Computed values

PBE gives cubic BiSe2 (Pa-3, cubic) (remark: doubtful: it includes the strain energy of another functional's geometry) a ΔE relative to C2/m of 177.4 meV/atom.
PBE predicts that hexagonal BiI (P6_3/mmc, hexagonal) (remark: doubtful: it includes the strain energy of another functional's geometry) has a ΔE relative to C2/m of 710.1 meV/atom.
PET-OMat-S (machine-learned potential) predicts that rhombohedral Li2FeCoO4 (R-3m, rhombohedral) has a ΔE relative to C2/m of -11.69 meV/atom.
SevenNet-l3i5+D3(BJ) (machine-learned potential) predicts that tetragonal ordered Mg0.75Zn0.25O (P4/mmm, tetragonal) has a ΔE relative to C2/m of 2.18 meV/atom.